formula	space group	theory	theoretical electronic band gap [eV]
Sc₄AsSe₃	I4/mmm, no. 139	r2SCAN	0.00
SrCa₇Ni₄	P1, no. 1	HSE12s	0.00